Simulation summary

Task: estimate the HSE06 result for Se on As's site in cubic BAs [F-43m] (charge +1).
Answer: Se-B bond length (4 nearest B atoms) 2.10 Å and stretching force constant between selenium and each of its 4 nearest boron atoms 5.3 eV/Å²